[r2SCAN] amorphous In-Ga-Zn oxide (In:Ga:Zn = 1:3:6), In atom (bonded to 5 O; 3.81 Å from the defect) at an O vacancy with one H 4.2 Å away (charge -1; as H on metal; the missing O was bonded to 1 Ga and 3 Zn; the metals nearest to the vacant site are Zn at 1.4 Å, Zn at 1.4 Å, Zn at 1.6 Å, Zn at 3.4 Å and Zn at 3.4 Å) (remark: not checked against measurements; a learned potential made the glass; metals trap two of the electrons, and in HSE06 such forms are almost never as stable as charge +1; without the cell's charged background, about 0.2 eV higher per unit of positive charge; with the core hole its sign may differ): initial-state In 1s core-level binding energy shift relative to the In average in the defect-free film = -0.25 eV, In 1s binding energy shift in the initial-state approximation, relative to the same atom without the defect = 0.05 eV
[PBEsol ΔSCF on r²SCAN+rVV10 geometries] Ru(0001)-(1×1)-H with H in all fcc hollows, C atom (bonded to H and C, and to 2 Ru of the surface) of intact adsorbed C2H2, coverage 0.99 × 10¹⁴ cm⁻² (remark: at best metastable, as a reacted form is lower; a bond of the surface opens): E_B(C 1s) (E_F = 0, calibrated to one experimental line) = 283.79 eV
[PBEsol] OH-terminated α-cristobalite SiO2(101) with 4.9 single Si-OH groups per nm², band of the Si-O stretch of OH bonded to Hf and Si (one mode per cell) at the reacting site after the step O-HfCl3* + H → O-HfCl2* + HCl (earlier: HfCl4 binds at O-H and loses Cl as HCl), slab model with a cell area of 1.6 nm² (remark: not checked against measurements; the product may have lower forms; less sure, as it couples to atoms that were held): IR intensity per cell with the field normal to the surface = 40 km/mol
[RPBE//r²SCAN+rVV10] 4H-SiC(0001) with 1 ML OH (one per top Si atom), reaction O-H* + Ti(NMe2)4 → O-Ti(NMe2)3* + HNMe2 (first ligand exchange), 0.98 nm² simulation cell (remark: not checked against measurements; on the hexagonally stacked one of this polytype's two terraces): E_ads of the unreacted molecule (negative = bound) = 0.68 eV, reaction energy from separated reactants to separated products = 0.44 eV, reaction energy from separated reactants to adsorbed products, before desorption = 1.83 eV
[HSE06] wurtzite GaN [P63mc], vacancy-Sn pair (v_Ga–Sn_Ga), charge +1, spin 3/2, about Cs symmetry, nucleus: Ga with 4 N at 1.93 to 1.95 Å, 1.93 Å from the atom with the most spin, mean of 2 alike, the lower in isotropic coupling's size of 2 such (remark: the ground state is unsure; the isotropic part lacks core polarization): isotropic hyperfine parameter a(⁶⁹Ga) = -34.8 MHz, Ga-69 dipolar hyperfine constant A_dip (A∥ = A_iso + 2A_dip) = 0.29 MHz
[RPBE//r²SCAN+rVV10] bare α-Al2O3(0001), ligand transfer O* + TiF4 → O-TiF3* + F*, which hands F to a top Al atom (originally bonded to 3 O), 1.37 nm² cell (remark: not checked against measurements; a higher saddle may lie on the way): energy barrier from the adsorbed state = -0.02 eV, transition-state energy relative to the separated reactants = -2.77 eV, reverse activation energy = 0.24 eV
[PBEsol ΔSCF on r²SCAN+rVV10 geometries] hydroxylated wurtzite ZnO(0001), with 5.6 bridging OH per nm², surface Zn atom (bonded to 3 O, and to O of the adsorbate; 1.2 Å below the adsorbate-free surface's top heavy atom) beside the adsorbed product of the step O-H* + Ti(OiPr)4 → O-Ti(OiPr)3* + iPrOH, coverage 0.92 per nm² (remark: its lab check passed, but had no case like this; the slab has an unscreened polarization field; the slab's own field lowers the top's lines by roughly 0.2 eV against the substrate's; its calibration, in a metal, may not carry over; the product may have lower forms): Zn 2p3/2 BE (vs. E_vac of the adsorbate-free surface, one-point calibration to experiment) = 1024.25 eV
[r2SCAN] a-InGaZnO (In:Ga:Zn = 2:3:1), O atom (neighbours Ga at 1.86 Å (which has 4 O), Ga at 1.91 Å (4 O), In at 2.10 Å (5 O); 1.48 Å from the defect) at an O vacancy (charge +2; the missing O was bonded to 1 In and 2 Ga; nearest metals Ga at 1.9 Å, In at 2.0 Å, Ga at 2.2 Å, In at 2.9 Å and Ga at 3.6 Å) (remark: such values missed their lab check; a learned potential made the glass; includes a lasting rearrangement of the glass): ¹⁷O C_Q = 4.25 MHz, EFG asymmetry parameter η = 0.42
[r²SCAN+rVV10] zinc blende Al0.75Sc0.25N co-doped with 8.33% Zn and 8.33% Zr on the cation sites, σ = 0, single SQS configuration, Al28Sc12Zr4Zn4N48 (remark: not checked against measurements): energy relative to the wurtzite phase = 103.4 meV per formula unit
[r²SCAN on r²SCAN+rVV10 geometries] clean β-Si3N4(10-10) slab, surface N atom (bonded to 3 Si; 2.0 Å below the adsorbate-free surface's top heavy atom; one of 2 alike) beside reacted SiCl4 (split into Cl2Si (on N) and 2 × Cl (on Si)), coverage 0.76 × 10¹⁴ cm⁻² (remark: other products may be lower): ground-state q_Bader(N) = -2.30 e, Bader charge on N in the core-hole state, including the charge of the hole = -1.73 e, max–min spread in initial-state N 1s chemical shifts among like atoms = 0.23 eV
[LAK on r²SCAN geometries] a-InGaZnO (In:Ga:Zn = 2:1:2), Zn atom (bonded to 4 O; 2.72 Å from the defect) at interstitial H (charge +1; as a hydroxyl; nearest metals Zn at 2.5 Å, In at 2.7 Å, Zn at 2.7 Å, In at 2.8 Å and In at 3.5 Å) (remark: such values missed their lab check; a learned potential made the glass; includes a lasting rearrangement of the glass): electric quadrupole interaction constant C_Q(⁶⁷Zn) = 19.6 MHz
[rev-vdW-DF2] single Na adatom on the bare Ti termination of TiN(111): minimum adatom–Ti distance in the ground-state adsorption geometry = 3.29 Å, vertical distance above the outermost atom of the clean surface, at the minimum-energy site = 2.78 Å, atoms-in-molecules (AIM) charge at the lowest-energy site = 0.70 e, unsigned Hirshfeld spin moment of the adatom in its ground-state adsorption site = 0.02 Bohr magnetons